Simulation summary

LuOBr, two-dimensional crystal, two layers, turned 180°, Br over O; HISS+SOC; E_vac − E_CBM 2.8 eV
NiO2 (nickel oxide), two-dimensional crystal; rVV10; E_vac − E_CBM 7.0 eV
CrSCl, two-dimensional crystal, two layers, parallel, Cl over Cr; TM (remark: doubtful); E_vac − E_CBM 5.5 eV
CaTlSCl, two-dimensional crystal, two layers, parallel, Tl over Ca; rev-vdW-DF2 (remark: doubtful); E_vac − E_CBM 6.2 eV
NbS2H, two-dimensional crystal, two layers, parallel, S over S; HSE06+D3; E_vac − E_CBM 4.0 eV
SiP, two-dimensional crystal, two layers, turned 180°, P over a hollow; vdW-DF3-opt2; E_vac − E_CBM 4.7 eV
MgSnSi2O6, two-dimensional crystal, two layers, parallel, Sn over Si; HSE12 (remark: doubtful); E_vac − E_CBM 0.6 eV
SnHgSe2 (tin mercury selenide), two-dimensional crystal, two layers, parallel, Se over a hollow; r2SCAN+D3(BJ) (remark: doubtful); E_vac − E_CBM 4.2 eV
ordered Ga0.5Al0.5Se0.5S0.5, two-dimensional crystal, two layers, parallel, Se over Se; r2SCAN+D3(BJ) (remark: doubtful); E_vac − E_CBM 3.3 eV
Sc2Se3, sheet, two layers, parallel, Se over Sc; DFT-LDA; E_vac − E_CBM 5.2 eV